With PBE, we obtain for a substitutional lead dopant (Pb(Nb)) in body-centered cubic Nb (1 out of 32) a ΔE_sub of 0.5 eV.
With MACE-MPA-0 (machine-learned potential), we obtain for an aluminum-for-silicon substitution (Al(Si)) in α-Si2W (1 out of 18) a ΔE_sub of 0.3 eV.
With PET-OMat-S (machine-learned potential), we obtain for Al substituting for Ge in Pt2Pd2GeSi3 [Pm] (1 in 4) a ΔE_sub of -1.0 eV.
With LDA, we obtain for a tin-for-aluminum substitution (Sn(Al)) in Al2Ni [P-3m1] (1 out of 18) a ΔE_sub of 1.1 eV.
Calculations on an aluminum-for-lead substitution (Al(Pb)) in β-OPb [Pbcm] (1 out of 16) with PET-OMat-S (machine-learned potential) (remark: doubtful: it includes the strain energy of another functional's geometry) yield a ΔE_sub of -2.3 eV.
Calculations on Ga substituting for Si in Pt2Si [I4/mmm] (1 in 8) with PBE (remark: doubtful: it includes the strain energy of another functional's geometry) yield a ΔE_sub of 0.5 eV.
With PBE, we obtain for an antimony-for-tellurium substitution (Sb(Te)) in sphalerite TeZn (1 out of 16) (remark: doubtful: it includes the strain energy of another functional's geometry) a ΔE_sub of 1.5 eV.
With r2SCAN, we obtain for a zinc-for-magnesium substitution (Zn(Mg)) in Li7Mg [P-6m2] (1 out of 6) a ΔE_sub of -0.1 eV.
Calculations on a boron-for-silicon substitution (B(Si)) (site 1 of 2) in Ge5Si4Sn [I-4m2] (1 out of 12) with PET-MAD-S 1.6 (machine-learned potential) yield a ΔE_sub of 0.8 eV.
With PET-OMAD-S (machine-learned potential), we obtain for Hg substituting for In (site 1 of 3) in InGaSb2 [P1] (1 in 6) a ΔE_sub of 0.6 eV.
With LDA, we obtain for an antimony-for-hafnium substitution (Sb(Hf)) in 1T-HfS2 [P-3m1] ((0001)-oriented, in-plane biaxial strain of +3%, 1 of 9 sites doped) (remark: doubtful: it includes the strain energy of another functional's geometry) a ΔE_sub of 4.4 eV.
Calculations on a manganese-for-tantalum substitution (Mn(Ta)) (site 1 of 2) in NTa [P6_3/mmc] (1 out of 16) with PBE yield a ΔE_sub of 2.0 eV.
With SevenNet-l3i5 (machine-learned potential), we obtain for a copper-for-cobalt substitution (Cu(Co)) (site 1 of 2) in Co3NiSi8 [Pmmm] (1 out of 6) a ΔE_sub of 2.4 eV.
Calculations on an antimony-for-silicon substitution (Sb(Si)) (next to 3 Ge and 1 Si) in Ge7Si3 [Cm] (1 out of 9) with PET-MAD-S 1.6 (machine-learned potential) yield a ΔE_sub of 0.7 eV.
Calculations on a gallium-for-germanium substitution (Ga(Ge)) (site 3 of 3) in Ge3Si5 [R3m] (1 out of 12) with PET-OMAD-S (machine-learned potential) yield a ΔE_sub of 0.2 eV.
Calculations on a phosphorus-for-sulfur substitution (P(S)) in FeIn2S4 [I4_1/amd] (1 out of 16) with PBEsol yield a ΔE_sub of 1.6 eV.
Calculations on Ga substituting for Ir in IrO2 [P42/mnm] (1 in 8) with r2SCAN yield a ΔE_sub of -2.7 eV.
Calculations on an antimony-for-niobium substitution (Sb(Nb)) in HNb [I4/mmm] (1 out of 16) with MACE-MPA-0 (machine-learned potential) (remark: doubtful: it relaxed to a cell whose proportions differ from the given one's by over 8%) yield a ΔE_sub of 1.5 eV.
Calculations on a carbon-for-aluminum substitution (C(Al)) (next to 1 Al and 3 S) in Al2SSe [P-6m2] (1 out of 16) with LDA (remark: doubtful: it includes the strain energy of another functional's geometry) yield a ΔE_sub of 5.4 eV.
Calculations on an antimony-for-titanium substitution (Sb(Ti)) in O6SnTi2 [C2] (1 out of 8) with SevenNet-0 (machine-learned potential) yield a ΔE_sub of 5.6 eV.
Calculations on a gallium-for-germanium substitution (Ga(Ge)) in Ge2N4Si [I-42d] (1 out of 8) with MACE-MPA-0 (machine-learned potential) yield a ΔE_sub of 0.0 eV.
Calculations on a gold-for-nickel substitution (Au(Ni)) (site 1 of 2) in CoNi3Si8 [Cmmm] (1 out of 6) with PBE (remark: doubtful: it includes the strain energy of another functional's geometry) yield a ΔE_sub of 2.4 eV.
Calculations on a bismuth-for-tin substitution (Bi(Sn)) in Se4SnTa [P2/m] (1 out of 4) with PBE+D3(BJ) yield a ΔE_sub of 0.3 eV.
Calculations on a zinc-for-indium substitution (Zn(In)) in β-InSe (1 out of 16) with PBE+D3(BJ) yield a ΔE_sub of 0.6 eV.
Calculations on a silver-for-ruthenium substitution (Ag(Ru)) in AlRu2Ta [P4/mmm] (1 out of 16) with LDA (remark: doubtful: it includes the strain energy of another functional's geometry) yield a ΔE_sub of 2.2 eV.
With PBEsol, we obtain for a cadmium-for-gold substitution (Cd(Au)) in Au2S [Pn-3m] (1 out of 16) (remark: doubtful: the cells may differ in a second way, such as a distortion that only some of them made, so their differences needn't come from the stated change) a ΔE_sub of 0.3 eV.
With PET-OMAD-S (machine-learned potential), we obtain for a hafnium-for-titanium substitution (Hf(Ti)) (site 2 of 3) in C5Mo4Ti4 [Cm] (1 out of 8) a ΔE_sub of 0.2 eV.
With optB88-vdW, we obtain for a selenium-for-sulfur substitution (Se(S)) in Hf2S [P6_3/mmc] (1 out of 8) (remark: doubtful: it includes the strain energy of another functional's geometry) a ΔE_sub of 1.1 eV.
With r2SCAN, we obtain for an indium-for-cadmium substitution (In(Cd)) (next to 3 S and 1 Te) in Cd2MgS3TeZn [Pm] (1 out of 8) a ΔE_sub of 1.3 eV.
With LDA, we obtain for a tin-for-silicon substitution (Sn(Si)) in GeSiTi [F222] (1 out of 12) (remark: doubtful: it includes the strain energy of another functional's geometry) a ΔE_sub of 1.0 eV.
With PW91, we obtain for a gold-for-nickel substitution (Au(Ni)) in HfNi2Si2 [I4/mmm] (1 out of 10) (remark: doubtful: it includes the strain energy of another functional's geometry) a ΔE_sub of 1.7 eV.
With optB88-vdW, we obtain for a carbon-for-nitrogen substitution (C(N)) (site 1 of 2) in BN [P-6m2] (1 out of 24) (remark: doubtful: it includes the strain energy of another functional's geometry) a ΔE_sub of 4.3 eV.